Simulation summary

CaRuIr2Ga4 [R-3m] was studied in r²SCAN, where its plasma frequency equals 3.85 eV, its rms Fermi velocity equals 5.16 ×10⁵ m/s, its resistivity times mean free path equals 20.1 ×10⁻¹⁶ Ω m², its lowest plasma frequency equals 1.47 eV, its highest plasma frequency equals 4.60 eV and its resistivity times mean free path along best axis equals 14.9 ×10⁻¹⁶ Ω m².
Within r²SCAN, CuPdSe2 [P-1] is found to have a plasma frequency of 1.91 eV, a rms Fermi velocity of 2.58 ×10⁵ m/s, a resistivity times mean free path of 38.0 ×10⁻¹⁶ Ω m², a lowest plasma frequency of 1.22 eV, a highest plasma frequency of 2.36 eV and a resistivity times mean free path along best axis of 27.7 ×10⁻¹⁶ Ω m².
Within r2SCAN+U, NaPu2F6 [I4/mmm] is found to have a plasma frequency of 0.78 eV, a rms Fermi velocity of 0.74 ×10⁵ m/s, a resistivity times mean free path of 62.2 ×10⁻¹⁶ Ω m², a lowest plasma frequency of 0.00 eV, a highest plasma frequency of 0.96 eV and a resistivity times mean free path along best axis of 41.5 ×10⁻¹⁶ Ω m².
Within r²SCAN, Fe3Ru [P4/mmm] is found to have a plasma frequency of 4.67 eV, a rms Fermi velocity of 3.91 ×10⁵ m/s, a resistivity times mean free path of 10.2 ×10⁻¹⁶ Ω m², a lowest plasma frequency of 4.29 eV, a highest plasma frequency of 4.85 eV and a resistivity times mean free path along best axis of 9.36 ×10⁻¹⁶ Ω m².
La3Se2S [P-3m1] was studied in r2SCAN+rVV10, where its plasma frequency equals 4.73 eV, its rms Fermi velocity equals 6.27 ×10⁵ m/s, its resistivity times mean free path equals 14.8 ×10⁻¹⁶ Ω m², its lowest plasma frequency equals 4.63 eV, its highest plasma frequency equals 4.93 eV and its resistivity times mean free path along best axis equals 14.1 ×10⁻¹⁶ Ω m².
Within r²SCAN, La2Ni2Ge [C2/c] is found to have a plasma frequency of 1.69 eV, a rms Fermi velocity of 2.43 ×10⁵ m/s, a resistivity times mean free path of 45.7 ×10⁻¹⁶ Ω m², a lowest plasma frequency of 1.33 eV, a highest plasma frequency of 2.10 eV and a resistivity times mean free path along best axis of 30.9 ×10⁻¹⁶ Ω m².
ZrRh2Ag [P4/mmm] was studied in r²SCAN, where its plasma frequency equals 4.17 eV, its rms Fermi velocity equals 3.64 ×10⁵ m/s, its resistivity times mean free path equals 11.9 ×10⁻¹⁶ Ω m², its lowest plasma frequency equals 3.62 eV, its highest plasma frequency equals 4.42 eV and its resistivity times mean free path along best axis equals 10.2 ×10⁻¹⁶ Ω m².
Within r²SCAN, Mn5Si [P4/mmm] is found to have a plasma frequency of 3.47 eV, a rms Fermi velocity of 3.29 ×10⁵ m/s, a resistivity times mean free path of 14.5 ×10⁻¹⁶ Ω m², a lowest plasma frequency of 2.66 eV, a highest plasma frequency of 3.81 eV and a resistivity times mean free path along best axis of 12.0 ×10⁻¹⁶ Ω m².
ZrPt2Zn [Fm-3m] was studied in r²SCAN, where its plasma frequency equals 6.30 eV, its rms Fermi velocity equals 7.31 ×10⁵ m/s and its resistivity times mean free path equals 9.37 ×10⁻¹⁶ Ω m².
Within r²SCAN, Y3IrPd2Al3 [P-62m] is found to have a plasma frequency of 3.30 eV, a rms Fermi velocity of 3.93 ×10⁵ m/s, a resistivity times mean free path of 18.4 ×10⁻¹⁶ Ω m², a lowest plasma frequency of 2.52 eV, a highest plasma frequency of 4.48 eV and a resistivity times mean free path along best axis of 10.3 ×10⁻¹⁶ Ω m².
VPd14Al [P4/mmm] was studied in r²SCAN, where its plasma frequency equals 4.05 eV, its rms Fermi velocity equals 2.87 ×10⁵ m/s, its resistivity times mean free path equals 10.4 ×10⁻¹⁶ Ω m², its lowest plasma frequency equals 3.54 eV, its highest plasma frequency equals 4.28 eV and its resistivity times mean free path along best axis equals 9.42 ×10⁻¹⁶ Ω m².
SrCu2Au3 [P6/mmm] was studied in r²SCAN, where its plasma frequency equals 6.14 eV, its rms Fermi velocity equals 7.75 ×10⁵ m/s, its resistivity times mean free path equals 11.3 ×10⁻¹⁶ Ω m², its lowest plasma frequency equals 5.69 eV, its highest plasma frequency equals 6.96 eV and its resistivity times mean free path along best axis equals 8.78 ×10⁻¹⁶ Ω m².
Mo2Ir5Pd [Amm2] was studied in r²SCAN, where its plasma frequency equals 4.18 eV, its rms Fermi velocity equals 3.78 ×10⁵ m/s, its resistivity times mean free path equals 11.9 ×10⁻¹⁶ Ω m², its lowest plasma frequency equals 3.56 eV, its highest plasma frequency equals 4.65 eV and its resistivity times mean free path along best axis equals 10.2 ×10⁻¹⁶ Ω m².
LaNi2Si [R-3m] was studied in r²SCAN, where its plasma frequency equals 4.90 eV, its rms Fermi velocity equals 5.37 ×10⁵ m/s, its resistivity times mean free path equals 11.9 ×10⁻¹⁶ Ω m², its lowest plasma frequency equals 3.16 eV, its highest plasma frequency equals 5.57 eV and its resistivity times mean free path along best axis equals 9.42 ×10⁻¹⁶ Ω m².
Within r²SCAN, YFeRuSi2 [I-4m2] is found to have a plasma frequency of 2.70 eV, a rms Fermi velocity of 2.98 ×10⁵ m/s, a resistivity times mean free path of 22.5 ×10⁻¹⁶ Ω m², a lowest plasma frequency of 2.54 eV, a highest plasma frequency of 2.99 eV and a resistivity times mean free path along best axis of 18.7 ×10⁻¹⁶ Ω m².
Ca2LaZn6 [P6/mmm] was studied in r²SCAN, where its plasma frequency equals 4.46 eV, its rms Fermi velocity equals 5.16 ×10⁵ m/s, its resistivity times mean free path equals 14.1 ×10⁻¹⁶ Ω m², its lowest plasma frequency equals 3.89 eV, its highest plasma frequency equals 5.41 eV and its resistivity times mean free path along best axis equals 10.4 ×10⁻¹⁶ Ω m².
Within r²SCAN, Nb2Ni2Pt [P4/mbm] is found to have a plasma frequency of 3.83 eV, a rms Fermi velocity of 3.42 ×10⁵ m/s, a resistivity times mean free path of 12.1 ×10⁻¹⁶ Ω m², a lowest plasma frequency of 3.07 eV, a highest plasma frequency of 5.01 eV and a resistivity times mean free path along best axis of 6.84 ×10⁻¹⁶ Ω m².
NiPd2Ag [P4/mmm] was studied in r²SCAN, where its plasma frequency equals 4.98 eV, its rms Fermi velocity equals 4.99 ×10⁵ m/s, its resistivity times mean free path equals 11.6 ×10⁻¹⁶ Ω m², its lowest plasma frequency equals 3.98 eV, its highest plasma frequency equals 5.41 eV and its resistivity times mean free path along best axis equals 9.60 ×10⁻¹⁶ Ω m².
YMg10Ag2 [Fmmm] was studied in r²SCAN, where its plasma frequency equals 4.74 eV, its rms Fermi velocity equals 6.12 ×10⁵ m/s, its resistivity times mean free path equals 14.7 ×10⁻¹⁶ Ω m², its lowest plasma frequency equals 4.49 eV, its highest plasma frequency equals 4.99 eV and its resistivity times mean free path along best axis equals 14.0 ×10⁻¹⁶ Ω m².
Sr2Rh2Ge [Fdd2] was studied in r²SCAN, where its plasma frequency equals 2.53 eV, its rms Fermi velocity equals 3.76 ×10⁵ m/s, its resistivity times mean free path equals 30.1 ×10⁻¹⁶ Ω m², its lowest plasma frequency equals 1.78 eV, its highest plasma frequency equals 3.28 eV and its resistivity times mean free path along best axis equals 18.7 ×10⁻¹⁶ Ω m².
Within r²SCAN, Sc4W2Ga3C3 [C2/c] is found to have a plasma frequency of 3.10 eV, a rms Fermi velocity of 3.98 ×10⁵ m/s, a resistivity times mean free path of 21.5 ×10⁻¹⁶ Ω m², a lowest plasma frequency of 1.79 eV, a highest plasma frequency of 3.59 eV and a resistivity times mean free path along best axis of 16.6 ×10⁻¹⁶ Ω m².
Within r²SCAN, TiV2Si6 [C222] is found to have a plasma frequency of 3.36 eV, a rms Fermi velocity of 4.15 ×10⁵ m/s, a resistivity times mean free path of 20.4 ×10⁻¹⁶ Ω m², a lowest plasma frequency of 3.12 eV, a highest plasma frequency of 3.71 eV and a resistivity times mean free path along best axis of 18.4 ×10⁻¹⁶ Ω m².
La2Pd3Ga4Si [P-4m2] was studied in r²SCAN, where its plasma frequency equals 4.07 eV, its rms Fermi velocity equals 4.62 ×10⁵ m/s, its resistivity times mean free path equals 15.0 ×10⁻¹⁶ Ω m², its lowest plasma frequency equals 2.30 eV, its highest plasma frequency equals 4.71 eV and its resistivity times mean free path along best axis equals 11.5 ×10⁻¹⁶ Ω m².
Within r²SCAN, Ca3Y5 [P4/mmm] is found to have a plasma frequency of 1.39 eV, a rms Fermi velocity of 2.32 ×10⁵ m/s, a resistivity times mean free path of 63.2 ×10⁻¹⁶ Ω m², a lowest plasma frequency of 0.35 eV, a highest plasma frequency of 1.69 eV and a resistivity times mean free path along best axis of 43.6 ×10⁻¹⁶ Ω m².